| compound | system | theory | theoretical min. direct gap [eV] |
|---|---|---|---|
| wolframite-type scandium tantalate | +2.4% [010] uniaxial strain | evGW0@r2SCAN | 6.349 |